Calculated properties

r²SCAN+rVV10, from the Fermi surface gives SnSb4 (R-3m, No. 166) a mean plasma energy ħω_p of 9.66 eV.
r²SCAN, from the Fermi surface gives Pt2Te (P63/mmc) a mean plasma energy ħω_p of 6.10 eV.
r²SCAN, from the Fermi surface gives Ca2TiNbO6 (P21/c, No. 14) a mean plasma energy ħω_p of 3.17 eV.
r²SCAN, from the Fermi surface gives PaOs2 (P63/mmc, No. 194) a mean plasma energy ħω_p of 3.33 eV.
r²SCAN, from the Fermi surface predicts that CsBiInCl6 (F-43m, No. 216) has a mean plasma energy ħω_p of 2.56 eV.
r²SCAN+rVV10, from the Fermi surface gives Ta3Te4 (P63/m) a mean plasma energy ħω_p of 1.93 eV.
r²SCAN, from the Fermi surface gives Ca3AgSn3 (C2/m) a mean plasma energy ħω_p of 2.50 eV.
r²SCAN, from the Fermi surface gives Sr3FeVReO9 (P4mm, No. 99) a mean plasma energy ħω_p of 2.07 eV.
r²SCAN, from the Fermi surface gives GaAl2C (P3m1, No. 156) a mean plasma energy ħω_p of 4.96 eV.
r²SCAN+rVV10, from the Fermi surface gives SrCa3Al2Ge2O12 (Pm) a mean plasma energy ħω_p of 2.22 eV.
r²SCAN, from the Fermi surface predicts that Hf2CSe (P63/mmc) has a mean plasma energy ħω_p of 3.21 eV.
r²SCAN, from the Fermi surface predicts that Y2Au6Cd (Immm, No. 71) has a mean plasma energy ħω_p of 4.67 eV.
r²SCAN, from the Fermi surface predicts that Ba2HgSbO6 (Fm-3m, No. 225) has a mean plasma energy ħω_p of 2.82 eV.
r²SCAN, from the Fermi surface gives ScTi3Mo3 (R-3, No. 148) a mean plasma energy ħω_p of 2.96 eV.
r²SCAN, from the Fermi surface predicts that L12 TiZn3 (Pm-3m, No. 221) has a mean plasma energy ħω_p of 3.81 eV.
r²SCAN+D4, from the Fermi surface gives HfTe (P4/nmm) a mean plasma energy ħω_p of 2.57 eV.